First-principles data

According to r2SCAN with HSE06 band edges, the hydrogen interstitial in K6Si2O7 [P2_1/c, no. 14] has a transition level above valence band (+1/-1) of 3.38 eV and a transition level below conduction band (+1/-1) of 1.87 eV. According to r2SCAN with HSE06 band edges, Tb vacancy in TbBi2O4Br [P4/mmm] (remark: further charges may be stable) has a zero phonon line (electron capture at charge -2) of 1.34 eV, a relaxation energy (electron capture at charge -2) of 0.98 eV, a mean phonon energy (electron capture at charge -2) of 38 meV, a lower bound on the Huang Rhys factor (electron capture at charge -2) of 25.8 and a classical barrier to nonradiative capture (electron capture at charge -2) of 0.03 eV. At the r2SCAN+rVV10 level, CuHg2GaSe4 [I-4, no. 82] shows a nearest neighbours (Cu–Se) of 2.39 Å, a nearest neighbours (Ga–Se) of 2.42 Å and a nearest neighbours (Hg–Se) of 2.66 Å. According to DFT-HSE06, a silver-on-arsenic antisite defect in K2AgAs3Se6 [P2_1/c, no. 14] (4e site (0.28, 0.09, 0.66)) (remark: further charges may be stable) has a transition level above valence band (+1/0) of 0.04 eV, a transition level below conduction band (+1/0) of 2.10 eV, a transition level above valence band (0/-2) of 1.08 eV and a transition level below conduction band (0/-2) of 1.06 eV.